PBEsol+D3(BJ) gives ordered Mg0.5Zn0.5S in #160 (-4.5% (0001) biaxial strain) a strain-induced change in total energy of 33.87 meV per atom and an avg. in-plane stress (+ = tension) of -6.149 GPa.

r2SCAN gives Ti2HfSb in P4/mmm (on the lattice of Ti2NbSb) a resistivity–mean free path product in the basal plane of 13.64 10⁻¹⁶ Ω m² and an out-of-plane (c-axis) ρλ product of 11.63 10⁻¹⁶ Ω m².

HSE06 predicts that GaSc4N5 in I-4 has a frequency of the highest optical mode at Γ in the computed cell of 617.2 cm^-1.

r2SCAN gives CsGaAsH in #156 a calculated smallest direct gap of 1.292 eV.

PBEsol gives Cs2ZnSn in #63 a harmonic average of the effective mass of holes over crystal directions of 0.644 m0, a VRH shear modulus G of 4.78 GPa, a VRH-averaged elastic modulus E of 12.71 GPa, a frequency of the highest optical mode at Γ in the computed cell of 233.1 cm^-1, a Poisson's ratio νH in the Hill approximation of 0.328 and a longitudinal sound speed in the polycrystalline material of 2.044 km/s.

HISS gives Cu2InGaS4 in #82 (lattice fixed to that of Cu2InGaSe4) a calculated smallest direct gap of 1.713 eV.

r2SCAN predicts that Au2NiIn in #139 (lattice fixed to that of Au2AgIn) has a calculated bandgap energy of 0.00 eV.

PET-OMAD-S (machine-learned potential) predicts that TiNbVBi in #139 has an atomic volume of 17.8 Å³/atom.

OFR2 gives BaAlCuAs2 in #119 a density of electronic states g(E) within roughly 0.2 eV on either side of the Fermi level of 0.076 states/eV per atom.

HSE06 predicts that SrMgTaPt2 in #119 (remark: without LO-TO splitting) has a top zone-centre optical mode of 303 cm^-1.

r2SCAN predicts that Co2FeSn3 in Cmmm (remark: not the ground state; doubtful: it relaxed to a cell whose proportions differ from the given one's by over 8%; without LO-TO splitting) has a top zone-centre optical mode of 263 cm^-1.

rVV10 gives ordered GeS1.5Se0.5 in #8 a harmonic average of the effective mass of holes over crystal directions of 1.544 m0.

HSE06+D3(BJ) predicts that I2Br in #5 has an atomic volume of 38.2 Å³/atom.

HSE06+D3(BJ) predicts that Lu3ScC2Cl4 in Pm has a calculated bandgap energy of 1.61 eV.

PET-MAD-S 1.6 (machine-learned potential) predicts that Ti2ZnGa in P4/mmm has a bulk modulus B of 111 GPa.

GW (G0W0 from r2SCAN) gives In2C3N6 in C2/m (+3% uniaxial strain along [100], other dimensions held) a calculated smallest direct gap of 3.085 eV.

As measured, YPd (phase not stated) has a formation enthalpy of -190 kJ/mol (298 K, high temperature calorimetry). RPA@r2SCAN gives YPd in #63 (remark: doubtful: it includes the strain energy of another functional's geometry) a ΔHf of -0.92 eV per atom.

PBEsol+D3(BJ) gives CaAgI2Br in #5 an atomic volume of 30.7 Å³/atom.

PBE0 gives InAlPAs in #156 a calculated bandgap energy of 2.38 eV.

SevenNet-0 (machine-learned potential) gives Ta2WCu in #225 a lowest zone-center optical phonon frequency (negative if imaginary) of 64.48 cm^-1.

mBJ gives Ag2Ga2SeSTe2 in #5 a calculated smallest direct gap of 1.511 eV.

SevenNet-l3i5 (machine-learned potential) predicts that NiCuAl2 in #156 has a bulk modulus B of 121 GPa.

r2SCAN predicts that iron(III) phosphide in #63 (remark: without LO-TO splitting) has a top zone-centre optical mode of 348 cm^-1.

LDA predicts that MgZn2P2 in #164 has a calculated bandgap energy of 0.35 eV.

PET-OMAD-S (machine-learned potential) predicts that HfGaAl in #187 has a ΔHf of -0.39 eV per atom.

PET-OMAD-S (machine-learned potential) predicts that TiAgB in Cmcm has a ΔHf of -0.55 eV per atom.

LDA gives Ti6AgGa in #187 (remark: doubtful: it includes the strain energy of another functional's geometry) a ΔHf of -0.13 eV per atom.

In experiments on CaI2 (P-3m1), the density is 3.956 g/cm³. r2SCAN predicts that calcium diiodide in #136 has a mass per unit volume of 3.789 g cm⁻³, a ⟨dNN⟩ of 3.134 Å, a lattice parameter a of 7.429 Å, a lattice parameter c of 4.667 Å and a mean bond length between the I site and its 3 nearest neighbours of 3.143 Å.

PBEsol gives LaCuPb in #186 (lattice fixed to that of LaAgPb) a density of electronic states g(E) within roughly 0.2 eV on either side of the Fermi level of 0.185 states/eV per atom.

MACE-MPA-0 (machine-learned potential) predicts that Sr3Sc2O5Te in #123 has a ΔHf of -3.03 eV per atom.

LDA gives Mg5Co in P4/mmm a calculated bandgap energy of 0.00 eV.

r2SCAN gives LiScTe2 in #164 a calculated smallest direct gap of 1.546 eV.